Calculated properties

Crystal, Case, Functional, Remark, Result
(0001) surface of β-Si₃N₄ bearing 6.0 NH₂ and 6.0 NH per square nanometer, "band of the C-C stretch of CH bonded to two C and Hf (mixed with the bend of CH bonded to two C and Hf; C-C stretch of CH3 bonded to C; the 3rd highest in wavenumber of 3 such; one mode per cell) at the reacting site after the step N-H* + Hf(MeCp)2Me(OMe) → N-Hf(MeCp)2(OMe)* + CH4, 1.5 nm² surface cell", rev-vdW-DF2, not checked against measurements; the product may have lower forms, per-cell infrared absorption intensity for light polarized normal to the surface 0.0 km/mol
AlN(101̄0) with 1 ML NH₂ atop surface Al and 1 ML H atop surface N (one per site), "band of the antisymmetric C-H stretch of CH3 bonded to N (the higher in wavenumber of 2 such; 2 modes per cell) at the reacting site after the step N-H* + Hf(NEtMe)4 → N-Hf(NEtMe)3* + HNEtMe, 0.9 nm² surface cell", PBEsol, not checked against measurements; the product may have lower forms, per-cell infrared absorption intensity for light polarized normal to the surface 1.8 km/mol
"α-Al₂O₃(0001) (hydroxylated, bridging OH: 15.3 nm⁻²)", "band of the symmetric Si-Cl stretch of Cl bonded to Si (mixed with the motion of the slab's own bonds; skeletal bend at Si bonded to three Cl and O; one mode per cell) at the reacting site after the step O-H* + SiCl4 → O-SiCl3* + HCl, 1.4 nm² surface cell", PBEsol, "not checked against measurements; the product may have lower forms; less sure, as it couples to atoms that were held; rough, from few k-points", in-plane infrared intensity Ix + Iy per cell 13 km/mol
amorphous SiO2 with 4.1 Si-CH3 per nm², "band of the antisymmetric C-H stretch of CH3 bonded to Si (11 modes per cell), 1.5 nm² surface cell", rev-vdW-DF2, "not checked against measurements; one small patch, and a learned potential made the glass", per-cell infrared absorption intensity for light polarized normal to the surface 7.2 km/mol
otherwise H-covered Si(110), "band of the symmetric stretch of H bonded to two Si (one mode per cell) at the reacting site after the step Si2H5* → SiH* + SiH4(g) (at two bonded surface atoms (Si-Si2H5 and Si-H)), 1.3 nm² cell", PBEsol, not checked against measurements; the product may have lower forms, per-cell infrared absorption intensity for light polarized normal to the surface 0.5 km/mol
"dimerized Ge(100) slab (2×1 reconstruction, one terminal H per dimer atom)", "band of the N-C stretch of CH3 bonded to N (mixed with the skeletal bend at Hf bonded to Ge and three N; N-C stretch of CH2 bonded to C and N; the higher in wavenumber of 2 such; one mode per cell) at the reacting site after the step Ge-H* + Hf(NEtMe)4 → Ge-Hf(NEtMe)3* + HNEtMe, 1.3 nm² surface cell", r2SCAN+rVV10, "not checked against measurements; this method's intensities are noisy on Si and Ge, and weak ones by twofold or more; the product may have lower forms", per-cell infrared absorption intensity for light polarized normal to the surface 5.2 km/mol
Mo(110) (clean), "band of the scissor of NH2 bonded to two Mo (one mode per cell) at the reacting site after the step NH3 → NH2* + H* (NH3 dissociates at a bond to H), 1.1 nm² surface cell", PBEsol, not checked against measurements; the product may have lower forms, per-cell infrared absorption intensity for light polarized normal to the surface 37 km/mol
hydrogen-terminated Si-face 4H-SiC(0001) surface (one H on each surface Si), "band of the umbrella of CH3 bonded to Si (3 modes per cell) at the reacting site after the step Si-H* + SiMe3(NMe2) → Si-SiMe3* + HNMe2, 1.0 nm² surface cell", PBEsol, not checked against measurements; the product may have lower forms, per-cell infrared absorption intensity for light polarized normal to the surface 8.5 km/mol